Calculated properties

crystal  system  theory  remark  result
clean (111) facet of Cu  reaction PhNMe2 → C8H10N* + H* (by C-H scission; PhNMe2 = N,N-dimethylaniline), simulation cell cross-section 0.88 nm²  r²SCAN+rVV10  -  d_TS(C–H) of the bond cleaved in the reaction 1.90 angstrom; TS imaginary frequency (lower bound) 449 cm⁻¹; zero-point energy correction to the transition-state energy relative to the separated reactants -0.18 eV
clean (110) facet of Mo  reaction BuSH → C4H9S* + H* (by C-H scission; BuSH = butanethiol), simulation cell cross-section 1.12 nm²  r²SCAN+rVV10  -  d_TS(C–H) of the bond cleaved in the reaction 1.44 angstrom; TS imaginary frequency (lower bound) 1048 cm⁻¹
otherwise bare GaN (10-10) face strained −3.0% parallel to the surface  reaction CH3* + H* → CH4(g) (recombinative desorption) at two bonded surface atoms (Ga-CH3 and N-H), periodic surface cell, 1.24 nm²  r²SCAN+rVV10  -  transition-state interatomic distance of the C–H bond made in the reaction 1.38 angstrom; d(Ga–C) at the TS (bond cleaved) 2.18 angstrom; d(N–H) at the TS (bond cleaved) 1.45 angstrom; lower limit of the transition-state imaginary frequency 1537 cm⁻¹
clean (110) facet of W  reaction IMe → C5H7N2* + H* (by C-H scission; IMe = 1,3-dimethylimidazol-2-ylidene), simulation cell cross-section 1.13 nm²  r²SCAN+rVV10  -  d_TS(C–H) of the bond cleaved in the reaction 1.48 angstrom; TS imaginary frequency (lower bound) 1194 cm⁻¹; zero-point energy correction to the transition-state energy relative to the separated reactants -0.21 eV
clean (0001) facet of Ru  reaction Mo(cht)(CO)3 → C10H7MoO3* + H* (by C-H scission; Mo(cht)(CO)3 = tricarbonyl(cycloheptatriene)molybdenum), simulation cell cross-section 1.01 nm²  r²SCAN+rVV10  -  d_TS(C–H) of the bond cleaved in the reaction 1.58 angstrom; TS imaginary frequency (lower bound) 832 cm⁻¹; zero-point energy correction to the transition-state energy relative to the separated reactants -0.32 eV
bare TiN(100)  reaction C6H6 → C6H5* + H* (by C-H scission, on the surface's metal atoms), 1.16 nm² cell  r²SCAN+rVV10  its electronic state is in doubt  d_TS(C–H) of the bond cleaved in the reaction 1.70 angstrom; TS imaginary frequency (lower bound) 779 cm⁻¹; zero-point energy correction to the transition-state energy relative to the separated reactants -0.20 eV
clean (111) facet of Pt  reaction SiMe3(NMe2) → C5H14NSi* + H* (by C-H scission; SiMe3(NMe2) = (dimethylamino)trimethylsilane), simulation cell cross-section 1.07 nm²  r²SCAN+rVV10  its electronic state is in doubt  d_TS(C–H) of the bond cleaved in the reaction 1.38 angstrom; TS imaginary frequency (lower bound) 728 cm⁻¹; zero-point energy correction to the transition-state energy relative to the separated reactants -0.10 eV
clean (001) surface of C54-type TiSi₂  reaction Ru(dmbd)(CO)3 → C9H9O3Ru* + H* (by C-H scission; Ru(dmbd)(CO)3 = tricarbonyl(2,3-dimethylbutadiene)ruthenium), simulation cell cross-section 1.57 nm²  r²SCAN+rVV10  other bonds change too; the slab has a lower form  d_TS(C–H) of the bond cleaved in the reaction 1.59 angstrom; TS imaginary frequency (lower bound) 1052 cm⁻¹; zero-point energy correction to the transition-state energy relative to the separated reactants -0.16 eV